Simulation summary

crystal  space group  functional  result
Au<sub>2</sub>CuAl  P4/mmm  r2SCAN meta-GGA  Au 5d orbital occupancy per atom 9.7; normalized first moment of the occupied Au 5d projected density of states about E<sub>F</sub> -5.44 eV; Cu 3d orbital occupancy per atom 9.8; normalized first moment of the occupied Cu 3d projected density of states about E<sub>F</sub> -2.74 eV; Al 3p orbital occupancy per atom 2.6; normalized first moment of the occupied Al 3p projected density of states about E<sub>F</sub> -4.60 eV
Ti<sub>2</sub>VFe  P4/mmm  r2SCAN meta-GGA  Ti 3d orbital occupancy per atom 2.9; normalized first moment of the occupied Ti 3d projected density of states about E<sub>F</sub> -1.96 eV; V 3d orbital occupancy per atom 3.9; normalized first moment of the occupied V 3d projected density of states about E<sub>F</sub> -1.68 eV; Fe 3d orbital occupancy per atom 7.0; normalized first moment of the occupied Fe 3d projected density of states about E<sub>F</sub> -1.95 eV